Simulation summary

Compound & Symmetry & Case & Method & E$_{form}$ (E$_{F}$ at midgap) [eV] \\
\hline
tetragonal Ga$_{2}$SiSe & I$\bar{4}$2d & Se-on-Ga antisite, at the allowed chemical potentials that minimize its formation energy & r2SCAN with HSE06 band edges & 2.30 \\